DFT results

[DFT (r2SCAN)] NaRhS2 [R-3m]: direction-averaged hole mass mh (harmonic mean) = 1.299 m0
[DFT (r2SCAN)] rhombohedral ordered SnS₀.₃₇₅Se₀.₅Te₀.₁₂₅ [R3m] (remark: doubtful: the gap is so narrow that the bands may be inverted): direction-averaged hole mass mh (harmonic mean) = 0.226 m0
[DFT (r2SCAN)] hexagonal ordered Rb₀.₅Cs₀.₅ScTe₂ [P6̄m2]: direction-averaged hole mass mh (harmonic mean) = 0.376 m0
[DFT (LDA)] Ca3GeS4 [Pmm2]: direction-averaged hole mass mh (harmonic mean) = 0.526 m0, G_VRH = 40.39 GPa, E_VRH = 100.3 GPa, ν (Hill average) = 0.241, polycrystalline longitudinal sound velocity = 6.160 km s⁻¹
[BEEF-vdW] orthorhombic FrPdH [Cmcm] (remark: doubtful): direction-averaged hole mass mh (harmonic mean) = 1.833 m0
[DFT-PBEsol] orthorhombic HfSi₂GeO₈ [Cmm2]: direction-averaged hole mass mh (harmonic mean) = 1.659 m0, G_VRH = 147.8 GPa, E_VRH = 371.1 GPa, ν (Hill average) = 0.255, polycrystalline longitudinal sound velocity = 8.354 km s⁻¹
[r2SCAN+rVV10] Ge2Sc2S2Te3 [R3m] (remark: doubtful: two programs disagree under rVV10): direction-averaged hole mass mh (harmonic mean) = 1.432 m0
[DFT (LDA)] rhombohedral HgBe₄SSe₄ [R3m]: direction-averaged hole mass mh (harmonic mean) = 0.407 m0